Relaxed structures from a DFT study of these cases:
- an O vacancy with added H near the interface of SiO2 on the polar faces of 4H-SiC (model 3)
- an O vacancy near the interface of SiO2 on the polar faces of 4H-SiC (model 3)

They can include metastable forms and reference structures, such as a clean host or a free molecule. Learned potentials proposed many of the starting structures, and made any amorphous part.

A periodic cell (C91H9O61Si119, charge +1), relaxed in r2SCAN:
280
Lattice="11.0972 0 0 -0.4268 11.089 0 -0.2774 0.1456 26.3739" pbc="T T T"
C 4.126 4.499 0.593
C 3.272 7.489 0.582
C 0.037 0.056 0.736
C 8.032 0.79 0.658
C 5.031 1.53 0.688
C 1.96 2.188 0.741
C 10.131 3.016 0.719
C 7.141 3.769 0.661
C 1.156 5.224 0.735
C 6.313 6.713 0.749
C 5.507 9.647 0.665
C 9.299 5.971 0.782
C 0.333 8.177 0.782
C 8.51 8.985 0.812
C 2.415 10.414 0.83
Si 3.717 2.755 1.224
Si 9.772 1.267 1.263
Si 6.74 2.031 1.296
Si 0.728 3.501 1.326
Si 8.852 4.246 1.311
Si 5.853 4.985 1.292
Si 2.867 5.742 1.256
Si 8.03 7.207 1.335
Si 5.012 7.944 1.291
Si 4.189 10.889 1.271
Si -0.103 6.46 1.358
Si 2.029 8.662 1.366
Si 10.23 9.45 1.397
Si 7.173 10.187 1.358
Si 1.625 0.548 1.609
C 9.732 1.28 3.191
C 6.731 2.026 3.188
C 3.726 2.765 3.156
C 0.75 3.502 3.221
C 8.858 4.24 3.207
C 5.863 4.983 3.184
C 2.888 5.734 3.169
C -0.094 6.463 3.243
C 8.019 7.22 3.222
C 5.012 7.945 3.19
C 7.167 10.167 3.232
C 4.171 10.892 3.19
C 2.042 8.67 3.254
C 10.179 9.43 3.275
C 1.617 0.547 3.401
Si 6.304 0.303 3.839
Si 8.443 2.513 3.827
Si 5.441 3.259 3.81
Si 2.462 4.004 3.818
Si 7.58 5.479 3.828
Si 4.588 6.219 3.821
Si 6.726 8.437 3.84
Si 3.347 1.052 3.876
Si 0.314 1.797 3.897
Si 10.569 4.74 3.851
Si 1.614 6.948 3.862
Si 9.729 7.701 3.87
Si 3.746 9.173 3.852
Si 0.77 9.89 3.937
Si 8.882 10.657 3.864
C 6.305 0.299 5.738
C 8.442 2.516 5.731
C 5.449 3.26 5.715
C 2.468 4.004 5.728
C 10.578 4.744 5.749
C 7.583 5.48 5.728
C 4.593 6.222 5.723
C 6.727 8.434 5.738
C 3.334 1.049 5.768
C 0.326 1.791 5.782
C 1.618 6.956 5.758
C 9.725 7.701 5.764
C 3.746 9.178 5.752
C 0.766 9.906 5.813
C 8.873 10.653 5.76
Si 6.73 2.026 6.347
Si 8.869 4.247 6.35
Si 5.872 4.988 6.342
Si 1.616 0.557 6.4
Si 9.718 1.289 6.378
Si 3.748 2.777 6.363
Si 0.763 3.518 6.378
Si 2.895 5.726 6.366
Si -0.09 6.47 6.379
Si 8.013 7.206 6.36
Si 5.021 7.942 6.365
Si 2.047 8.675 6.403
Si 10.148 9.421 6.406
Si 7.161 10.156 6.367
Si 4.177 10.899 6.379
C 6.73 2.022 8.238
C 8.878 4.252 8.237
C 5.87 4.99 8.234
C 8.019 7.209 8.248
C 1.612 0.558 8.302
C 9.724 1.286 8.261
C 3.743 2.776 8.251
C 0.769 3.517 8.274
C 2.892 5.73 8.262
C -0.084 6.482 8.274
C 5.018 7.941 8.26
C 2.044 8.681 8.298
C 10.151 9.428 8.303
C 7.164 10.15 8.264
C 4.169 10.897 8.269
Si 7.162 3.758 8.833
Si 10.995 0.066 8.932
Si 8.021 0.79 8.873
Si 5.013 1.54 8.873
Si 2.05 2.286 8.914
Si 10.153 3.007 8.872
Si 4.161 4.494 8.882
Si 1.189 5.246 8.901
Si 9.304 5.985 8.871
Si 6.314 6.718 8.864
Si 3.316 7.445 8.916
Si 0.337 8.204 8.936
Si 8.448 8.922 8.916
Si 5.453 9.665 8.887
Si 2.465 10.407 8.921
C 7.165 3.761 10.701
C 6.322 6.722 10.748
C 8.023 0.783 10.761
C 5.006 1.539 10.766
C 2.054 2.292 10.83
C 10.155 3.001 10.76
C 4.152 4.494 10.784
C 1.185 5.252 10.804
C 9.321 5.991 10.761
C 3.309 7.441 10.832
C 8.458 8.913 10.835
C 5.452 9.662 10.781
C 2.462 10.412 10.828
C -0.108 0.076 10.858
C 0.343 8.222 10.861
Si 6.732 2.031 11.294
Si 8.881 4.255 11.302
Si 5.88 4.994 11.306
Si 1.612 0.569 11.448
Si 0.749 3.523 11.392
Si -0.082 6.491 11.438
Si 8.027 7.168 11.429
Si 5.032 7.929 11.393
Si 7.165 10.149 11.397
Si 4.179 10.898 11.405
Si 9.69 1.311 11.459
Si 3.771 2.783 11.465
Si 2.881 5.713 11.463
Si 2.058 8.695 11.493
Si 10.15 9.443 11.507
C 6.728 2.012 13.11
C 8.906 4.267 13.129
C 5.861 5 13.126
C 1.62 0.589 13.344
C 0.726 3.546 13.269
C 5.038 7.899 13.274
C 7.155 10.13 13.279
C 4.2 10.893 13.303
C 2.877 5.696 13.437
C -0.062 6.506 13.354
C 8.03 7.124 13.364
C 2.088 8.711 13.446
C 9.643 1.331 13.454
C 3.802 2.788 13.463
C 10.153 9.467 13.471
Si 6.337 0.348 13.79
Si 10.526 4.785 13.816
Si 3.37 1.027 13.938
Si 0.29 1.835 13.92
Si 8.285 2.679 13.884
Si 5.658 3.318 13.898
Si 7.54 5.288 13.878
Si 4.646 6.158 13.866
Si 6.749 8.37 13.851
Si 2.408 3.945 14.005
Si 1.636 6.985 14.04
Si 9.717 7.692 14.003
Si 3.862 9.166 13.981
Si 0.801 9.972 14.04
Si 8.79 10.668 14.025
C 7.175 3.761 15.122
O 6.467 0.574 15.41
O 10.271 4.836 15.472
O 4.865 5.96 15.482
H 9.718 7.644 15.489
O 6.717 8.278 15.48
O 3.358 0.847 15.575
O 4.222 9.143 15.623
O 2.014 3.634 15.653
O 1.642 7.071 15.704
O 0.971 10.161 15.694
O 8.484 10.684 15.669
Si 0.914 2.485 16.08
H 7.162 3.762 16.208
Si 5.561 8.758 16.508
Si 7.124 11.111 16.474
Si 2.308 0.11 16.563
Si 10.472 4.895 17.04
O 1.372 1.346 17.131
Si 4.745 6.059 17.079
O -0.295 3.2 17.223
Si 1.835 6.628 17.248
O 6.305 9.967 17.299
O 7.954 1.212 17.483
O 3.217 5.877 17.508
O 5.245 7.54 17.524
O 0.72 5.517 17.584
O 5.534 4.862 17.803
O 2.61 10.573 17.832
O 9.322 5.498 17.972
H 10.737 2.73 18.073
O 1.7 7.756 18.392
Si 7.606 1.675 18.974
O 7.026 3.179 19.023
Si 5.691 4.08 19.209
Si 2.527 10.508 19.448
Si 9.57 6.209 19.459
O 10.45 7.579 19.455
O 4.438 3.12 19.581
O 6.556 0.661 19.678
Si 0.859 8.152 19.734
O 9.02 1.678 19.789
O 1.122 9.762 19.844
O 3.81 9.611 19.886
O 8.102 6.575 19.978
O 2.992 0.92 20.076
O 10.356 5.048 20.296
O 5.898 5.175 20.377
O 5.837 7.835 20.497
Si 3.817 2.158 20.747
Si 6.709 6.509 20.799
Si 4.75 8.92 21.02
O 1.32 7.553 21.172
Si 6.271 0.58 21.288
Si 9.048 1.686 21.416
O 5.006 1.514 21.637
O 2.909 3.049 21.732
O 5.573 10.137 21.722
Si 10.345 4.48 21.824
O 9.42 3.164 21.908
O 10.112 0.625 21.985
O 7.588 1.231 21.968
O 3.766 8.148 22.025
O 2.819 5.693 22.093
Si 2.45 7.26 22.306
O 0.699 4.172 22.425
O 7.077 6.375 22.37
Si 2.306 4.253 22.624
O 9.628 5.615 22.693
O 8.742 9.618 23.251
Si 8.248 5.993 23.413
Si 9.499 11.04 23.443
O 1.999 7.591 23.86
O -0.126 11.025 24.104
O 2.722 4.173 24.199
O 8.648 7.263 24.303
O 9.018 0.83 24.439
Si 8.05 8.731 24.419
O 7.819 4.863 24.454
O 6.443 8.611 24.511
O 5.302 4.17 24.589
O 5.957 11.094 24.648
O 7.115 2.417 24.652
O 4.064 6.411 24.743
O 3.953 9.111 24.672
Si 3.926 4.828 25.101
Si 3.158 7.736 25.05
Si 7.585 0.985 25.181
Si 6.772 3.876 25.181
Si 5.379 9.671 25.184
Si 0.825 0.395 25.556
O 1.366 1.969 25.693
O 8.539 9.433 25.782
O 1.747 10.548 25.778
H 4.759 1.657 25.962
H 9.888 3.186 25.994
H 0.824 5.365 26.009
H 6.054 6.859 26.027
H 9.058 6.131 26.067
H 0.056 8.335 26.058

A periodic cell (C91H9O61Si119, net moment 1 μB), relaxed in r2SCAN:
280
Lattice="11.0972 0 0 -0.4268 11.089 0 -0.2774 0.1456 26.3739" pbc="T T T"
C 4.125 4.493 0.596
C 3.272 7.482 0.578
C 0.038 0.05 0.738
C 8.031 0.785 0.661
C 5.03 1.523 0.689
C 1.96 2.182 0.741
C 10.131 3.011 0.717
C 7.137 3.762 0.665
C 1.155 5.22 0.733
C 6.312 6.707 0.749
C 5.506 9.641 0.664
C 9.299 5.967 0.78
C 0.334 8.172 0.781
C 8.51 8.978 0.81
C 2.416 10.408 0.833
Si 3.717 2.75 1.225
Si 9.772 1.262 1.262
Si 6.739 2.025 1.299
Si 0.727 3.496 1.324
Si 8.851 4.242 1.31
Si 5.851 4.979 1.294
Si 2.867 5.737 1.256
Si 8.029 7.202 1.334
Si 5.011 7.938 1.29
Si 4.19 10.883 1.273
Si -0.103 6.455 1.356
Si 2.03 8.656 1.365
Si 10.229 9.444 1.396
Si 7.173 10.181 1.357
Si 1.626 0.542 1.61
C 9.732 1.276 3.189
C 6.73 2.022 3.19
C 3.726 2.76 3.155
C 0.751 3.499 3.219
C 8.858 4.237 3.205
C 5.862 4.98 3.185
C 2.888 5.731 3.17
C -0.094 6.46 3.241
C 8.019 7.216 3.22
C 5.012 7.941 3.189
C 7.167 10.162 3.23
C 4.173 10.888 3.189
C 2.043 8.666 3.253
C 10.18 9.425 3.273
C 1.619 0.543 3.401
Si 6.304 0.298 3.841
Si 8.443 2.51 3.826
Si 5.44 3.256 3.811
Si 2.464 4.001 3.819
Si 7.579 5.476 3.828
Si 4.587 6.216 3.824
Si 6.726 8.432 3.84
Si 3.349 1.048 3.877
Si 0.315 1.793 3.896
Si 10.569 4.737 3.851
Si 1.614 6.944 3.864
Si 9.729 7.695 3.869
Si 3.746 9.17 3.855
Si 0.771 9.886 3.937
Si 8.882 10.653 3.862
C 6.307 0.296 5.737
C 8.442 2.514 5.726
C 5.448 3.259 5.714
C 2.472 4.002 5.725
C 10.578 4.741 5.747
C 7.582 5.479 5.725
C 4.593 6.22 5.724
C 6.727 8.43 5.736
C 3.339 1.047 5.765
C 0.328 1.789 5.776
C 1.617 6.954 5.76
C 9.725 7.695 5.761
C 3.746 9.177 5.753
C 0.767 9.904 5.81
C 8.874 10.649 5.755
Si 6.73 2.026 6.345
Si 8.867 4.247 6.348
Si 5.873 4.987 6.347
Si 1.621 0.557 6.397
Si 9.719 1.287 6.373
Si 3.75 2.775 6.368
Si 0.768 3.516 6.375
Si 2.894 5.724 6.371
Si -0.091 6.467 6.386
Si 8.014 7.203 6.365
Si 5.021 7.94 6.37
Si 2.047 8.674 6.408
Si 10.148 9.415 6.402
Si 7.163 10.15 6.365
Si 4.179 10.897 6.386
C 6.729 2.024 8.229
C 8.874 4.255 8.229
C 5.872 4.989 8.236
C 1.621 0.561 8.289
C 9.727 1.285 8.251
C 3.745 2.774 8.255
C 0.777 3.519 8.262
C 2.891 5.73 8.263
C -0.086 6.479 8.28
C 8.021 7.208 8.252
C 5.019 7.941 8.261
C 2.042 8.684 8.299
C 10.15 9.421 8.29
C 7.166 10.144 8.255
C 4.174 10.898 8.274
Si 7.164 3.754 8.84
Si -0.087 0.055 8.905
Si 8.012 0.786 8.853
Si 5.02 1.542 8.887
Si 2.049 2.288 8.922
Si 10.159 3.021 8.851
Si 4.161 4.494 8.887
Si 1.188 5.244 8.912
Si 9.302 5.982 8.886
Si 6.315 6.718 8.87
Si 3.314 7.447 8.92
Si 0.335 8.205 8.945
Si 8.45 8.922 8.922
Si 5.458 9.665 8.896
Si 2.468 10.411 8.929
C 8.01 0.776 10.732
C 10.165 3.025 10.725
C 7.168 3.755 10.707
C 6.323 6.724 10.748
C 5.019 1.544 10.78
C 2.052 2.298 10.838
C 4.151 4.497 10.779
C 1.18 5.249 10.811
C 9.315 5.983 10.777
C 3.305 7.447 10.828
C 8.462 8.915 10.842
C 5.463 9.663 10.787
C 2.464 10.421 10.832
C -0.508 11.145 10.808
C 0.335 8.226 10.865
Si 9.716 1.304 11.291
Si 6.749 2.03 11.329
Si 8.878 4.24 11.331
Si 5.879 4.994 11.305
Si 0.743 3.522 11.43
Si 8.025 7.169 11.447
Si 5.03 7.931 11.395
Si 7.178 10.153 11.419
Si 4.187 10.9 11.413
Si 1.606 0.578 11.466
Si 3.773 2.787 11.476
Si 2.877 5.716 11.465
Si -0.084 6.493 11.451
Si 2.051 8.704 11.495
Si 10.146 9.458 11.527
C 5.859 5.002 13.115
C 6.765 2.003 13.155
C 8.902 4.232 13.156
C 0.705 3.548 13.312
C 5.03 7.899 13.267
C 7.173 10.14 13.305
C 4.205 10.891 13.301
C 1.595 0.604 13.356
C 2.87 5.703 13.412
C -0.068 6.518 13.353
C 8.025 7.127 13.381
C 2.073 8.723 13.436
C 3.804 2.792 13.454
C 10.144 9.504 13.497
Si 6.343 0.338 13.819
Si 3.369 1.031 13.937
Si 5.655 3.327 13.907
Si 10.505 4.801 13.863
Si 7.531 5.284 13.891
Si 4.633 6.152 13.857
Si 6.734 8.365 13.874
Si 8.268 2.7 14.05
Si 2.415 3.959 14.031
Si 1.635 6.992 14.035
Si 9.718 7.705 14.018
Si 3.84 9.162 13.971
Si 0.338 1.872 14.119
Si 0.801 9.995 14.064
Si 8.766 10.629 14.213
C 9.613 1.39 14.462
C 7.12 3.809 15.153
O 6.491 0.506 15.442
O 10.163 4.971 15.471
O 4.813 5.914 15.47
H 9.725 7.676 15.498
O 6.614 8.215 15.495
O 3.434 0.816 15.559
H 9.631 1.409 15.565
O 4.14 9.095 15.616
O 2.131 3.731 15.676
O 1.684 7.097 15.687
O 0.988 10.212 15.712
O 8.356 10.295 15.806
Si 1.02 2.593 16.226
H 7.097 3.837 16.236
Si 5.448 8.676 16.522
Si 7.056 10.943 16.547
Si 2.37 0.142 16.579
Si 10.473 4.793 17.041
Si 4.671 5.971 17.069
O 1.562 1.409 17.198
O -0.168 3.244 17.162
Si 1.814 6.626 17.234
O 6.135 9.88 17.362
O 7.947 1.05 17.515
O 3.148 5.783 17.497
O 5.141 7.456 17.531
O 0.615 5.645 17.568
O 5.482 4.788 17.787
O 2.672 10.538 17.826
O 9.308 5.384 18.006
O 1.77 7.759 18.391
Si 7.603 1.603 18.974
O 7.013 3.104 18.959
Si 5.702 4.024 19.191
Si 9.607 6.163 19.427
O 10.483 7.547 19.416
Si 2.549 10.475 19.437
O 4.454 3.086 19.626
O 6.532 0.624 19.71
Si 0.881 8.134 19.705
O 8.985 1.61 19.816
O 1.133 9.746 19.825
O 3.815 9.562 19.905
O 8.152 6.58 19.979
O 3.023 0.874 20.096
O 5.961 5.134 20.337
O 10.394 5.068 20.346
O 5.86 7.797 20.497
Si 3.829 2.114 20.775
Si 6.754 6.476 20.771
Si 4.764 8.871 21.023
O 1.335 7.551 21.16
Si 6.269 0.536 21.318
Si 9.03 1.667 21.424
O 5.009 1.472 21.685
O 5.573 10.088 21.748
O 2.92 3.002 21.767
Si 10.344 4.446 21.836
O 9.371 3.16 21.9
O 10.126 0.642 22.011
O 7.589 1.175 22.009
O 3.795 8.077 22.033
O 2.778 5.65 22.099
Si 2.449 7.228 22.294
O 7.105 6.326 22.351
O 0.684 4.081 22.454
Si 2.288 4.204 22.635
O 9.664 5.565 22.763
O 8.736 9.622 23.253
Si 8.263 5.972 23.413
Si 9.502 11.039 23.45
O 2.002 7.575 23.853
O -0.124 11.002 24.114
O 2.711 4.155 24.215
O 8.65 7.26 24.29
Si 8.051 8.725 24.414
O 9.031 0.821 24.466
O 7.801 4.878 24.483
O 6.444 8.604 24.516
O 5.292 4.144 24.597
O 7.127 2.415 24.656
O 4.068 6.396 24.745
O 3.954 9.102 24.671
O 5.961 11.09 24.653
Si 3.16 7.723 25.039
Si 3.92 4.813 25.102
Si 7.59 0.981 25.183
Si 6.767 3.869 25.186
Si 5.379 9.664 25.182
Si 0.826 0.385 25.558
O 1.365 1.96 25.694
O 8.542 9.42 25.782
O 1.751 10.543 25.781
H 4.76 1.651 25.963
H 9.887 3.182 25.992
H 0.825 5.36 26.008
H 6.053 6.851 26.027
H 9.056 6.128 26.065
H 0.058 8.33 26.057

A periodic cell (C91H9O61Si119, charge +3), relaxed in r2SCAN:
280
Lattice="11.0972 0 0 -0.4268 11.089 0 -0.2774 0.1456 26.3739" pbc="T T T"
C 4.14 4.508 0.592
C 3.287 7.498 0.592
C 0.051 0.067 0.738
C 8.044 0.799 0.657
C 5.044 1.54 0.69
C 1.974 2.199 0.743
C 10.144 3.027 0.72
C 7.155 3.778 0.663
C 1.169 5.236 0.737
C 5.519 9.656 0.665
C 9.312 5.983 0.784
C 6.326 6.723 0.752
C 0.348 8.189 0.785
C 8.523 8.994 0.813
C 2.429 10.425 0.834
Si 3.731 2.765 1.222
Si 9.785 1.278 1.259
Si 6.753 2.041 1.295
Si 0.741 3.512 1.324
Si 8.866 4.258 1.309
Si 5.867 4.995 1.289
Si 2.881 5.752 1.255
Si 8.043 7.218 1.335
Si 5.027 7.955 1.294
Si 4.202 10.899 1.27
Si -0.09 6.473 1.356
Si 2.041 8.675 1.368
Si 10.243 9.461 1.395
Si 7.186 10.197 1.356
Si 1.638 0.56 1.61
C 9.744 1.293 3.193
C 6.744 2.038 3.192
C 3.739 2.778 3.159
C 0.763 3.516 3.224
C 8.871 4.254 3.21
C 5.876 4.997 3.187
C 2.902 5.746 3.173
C -0.081 6.477 3.247
C 8.031 7.233 3.226
C 5.026 7.958 3.195
C 7.18 10.18 3.234
C 4.185 10.905 3.193
C 2.055 8.684 3.259
C 10.191 9.443 3.278
C 1.63 0.561 3.405
Si 6.317 0.316 3.836
Si 8.456 2.527 3.822
Si 5.454 3.273 3.805
Si 2.476 4.018 3.814
Si 10.581 4.754 3.846
Si 7.593 5.492 3.824
Si 4.601 6.232 3.819
Si 6.739 8.45 3.838
Si 3.759 9.187 3.85
Si 3.361 1.065 3.872
Si 0.327 1.81 3.892
Si 1.627 6.961 3.858
Si 9.742 7.714 3.866
Si 0.783 9.904 3.933
Si 8.894 10.67 3.859
C 6.319 0.315 5.743
C 8.455 2.532 5.734
C 5.463 3.276 5.719
C 2.482 4.021 5.732
C 7.596 5.497 5.732
C 4.606 6.238 5.728
C 6.739 8.45 5.744
C 3.349 1.065 5.771
C 0.339 1.807 5.785
C 10.59 4.76 5.753
C 1.63 6.971 5.763
C 9.737 7.716 5.769
C 3.758 9.194 5.757
C 0.778 9.921 5.817
C 8.885 10.668 5.764
Si 6.743 2.042 6.339
Si 8.881 4.264 6.341
Si 5.886 5.006 6.336
Si 1.631 0.572 6.389
Si 9.73 1.305 6.368
Si 3.763 2.794 6.354
Si 0.777 3.535 6.365
Si 2.908 5.744 6.361
Si -0.077 6.487 6.373
Si 8.025 7.222 6.356
Si 5.033 7.958 6.362
Si 2.06 8.691 6.396
Si 10.16 9.436 6.397
Si 7.173 10.171 6.362
Si 4.19 10.914 6.374
C 6.743 2.041 8.243
C 8.889 4.272 8.241
C 5.884 5.011 8.239
C 1.629 0.575 8.307
C 9.736 1.304 8.264
C 3.759 2.796 8.255
C 0.782 3.537 8.275
C 2.904 5.752 8.271
C -0.072 6.501 8.283
C 8.031 7.229 8.255
C 5.03 7.961 8.27
C 2.056 8.7 8.304
C 10.163 9.444 8.308
C 7.176 10.167 8.272
C 4.183 10.914 8.277
Si 10.164 3.03 8.85
Si 7.172 3.778 8.827
Si -0.088 0.081 8.909
Si 8.03 0.807 8.858
Si 5.028 1.557 8.866
Si 2.066 2.308 8.891
Si 4.177 4.517 8.872
Si 1.202 5.266 8.889
Si 9.314 6.006 8.866
Si 6.326 6.739 8.863
Si 3.327 7.469 8.915
Si 0.352 8.224 8.932
Si 8.46 8.941 8.912
Si 5.466 9.683 8.888
Si 2.482 10.42 8.912
C 7.174 3.782 10.707
C 8.029 0.799 10.768
C 5.022 1.556 10.769
C 2.07 2.316 10.827
C 10.166 3.025 10.759
C 4.167 4.522 10.782
C 1.196 5.275 10.817
C 9.33 6.012 10.765
C 6.332 6.748 10.758
C 8.473 8.936 10.846
C 5.465 9.683 10.795
C 2.482 10.421 10.847
C -0.089 0.094 10.854
C 3.317 7.471 10.851
C 0.356 8.245 10.874
Si 6.742 2.055 11.295
Si 0.762 3.547 11.348
Si 8.884 4.281 11.291
Si 5.892 5.021 11.304
Si 1.64 0.582 11.394
Si 9.7 1.325 11.382
Si 3.797 2.809 11.436
Si -0.078 6.517 11.43
Si 8.036 7.192 11.429
Si 5.043 7.954 11.404
Si 7.176 10.163 11.405
Si 4.2 10.919 11.414
Si 2.899 5.742 11.45
Si 2.061 8.711 11.521
Si 10.162 9.462 11.508
C 6.746 2.032 13.12
C 8.91 4.286 13.127
C 5.872 5.03 13.135
C 1.646 0.616 13.336
C 0.734 3.559 13.326
C -0.059 6.526 13.349
C 5.04 7.927 13.297
C 7.165 10.151 13.297
C 4.209 10.919 13.326
C 3.83 2.818 13.429
C 2.887 5.725 13.427
C 8.041 7.151 13.375
C 9.655 1.352 13.499
C 10.167 9.497 13.486
Si 0.302 1.815 13.591
C 2.078 8.734 13.551
Si 6.351 0.371 13.812
Si 10.508 4.824 13.804
Si 3.403 1.079 13.929
Si 8.29 2.712 13.893
Si 5.679 3.348 13.891
Si 2.466 3.975 13.939
Si 7.55 5.324 13.879
Si 4.655 6.186 13.875
Si 6.755 8.39 13.871
Si 9.725 7.72 14.011
Si 3.871 9.194 14.021
Si 8.798 10.669 14.039
Si 1.622 6.97 14.063
Si 0.788 10.027 14.093
C 7.194 3.796 15.134
O 6.497 0.608 15.434
O 10.224 4.975 15.464
O 4.826 5.962 15.501
H 9.742 7.684 15.496
O 6.722 8.283 15.502
O 3.38 0.977 15.572
O 2.132 3.711 15.599
O 4.236 9.18 15.661
O 0.885 10.441 15.735
O 8.511 10.709 15.681
O 1.532 6.844 15.767
H 7.141 3.794 16.22
Si 5.576 8.779 16.535
Si 7.153 11.133 16.492
Si 2.314 0.33 16.581
Si 1.273 3.208 16.821
Si 10.334 4.82 17.013
O 10.594 3.117 17.111
Si 4.785 6.055 17.101
O 1.542 1.705 17.234
H 10.001 2.338 17.174
Si 1.823 6.377 17.27
O 6.335 9.988 17.317
O 8.04 1.244 17.486
O 0.906 4.827 17.457
O 5.227 7.551 17.537
O 3.255 5.792 17.573
O 5.576 4.864 17.821
O 2.563 10.692 17.816
O 9.502 5.716 17.976
O 1.341 7.308 18.454
Si 7.627 1.671 18.997
O 7.027 3.17 19.023
Si 5.668 4.037 19.222
Si 2.533 10.476 19.427
O 4.402 3.052 19.507
O 6.568 0.644 19.65
Si 9.525 6.253 19.574
O 10.273 7.683 19.682
O 1.159 9.632 19.713
O 9.033 1.672 19.8
Si 0.754 8.067 19.813
O 3.824 9.564 19.793
O 7.991 6.43 19.941
O 2.967 0.859 20.12
O 10.363 5.06 20.289
O 5.8 5.102 20.424
O 5.782 7.767 20.504
Si 3.806 2.127 20.74
Si 6.631 6.434 20.835
Si 4.725 8.898 20.992
O 1.263 7.52 21.232
Si 6.281 0.563 21.269
Si 9.062 1.676 21.431
O 5.023 1.513 21.602
O 2.915 3.059 21.695
O 5.556 10.118 21.67
Si 10.353 4.474 21.833
O 9.422 3.166 21.902
O 10.13 0.622 21.991
O 7.593 1.209 21.952
O 3.699 8.191 21.996
O 2.829 5.7 22.092
Si 2.433 7.254 22.343
O 0.713 4.175 22.414
O 7.056 6.329 22.383
Si 2.324 4.253 22.622
O 9.621 5.63 22.658
O 8.753 9.62 23.253
Si 8.251 5.982 23.42
Si 9.513 11.038 23.455
O 1.994 7.591 23.887
O -0.111 11.028 24.109
O 2.752 4.163 24.186
O 8.648 7.263 24.289
O 9.025 0.84 24.433
Si 8.056 8.734 24.42
O 7.864 4.843 24.461
O 6.45 8.613 24.507
O 7.109 2.415 24.649
O 5.33 4.201 24.584
O 5.97 11.093 24.64
O 4.065 6.419 24.739
O 3.961 9.113 24.669
Si 3.945 4.835 25.1
Si 3.168 7.744 25.068
Si 7.593 0.989 25.179
Si 6.79 3.878 25.185
Si 5.387 9.674 25.183
Si 0.842 0.404 25.558
O 1.38 1.98 25.695
O 8.55 9.432 25.782
O 1.763 10.557 25.782
H 4.772 1.666 25.964
H 9.901 3.199 25.995
H 0.837 5.377 26.012
H 6.066 6.872 26.03
H 9.071 6.144 26.069
H 0.072 8.348 26.061
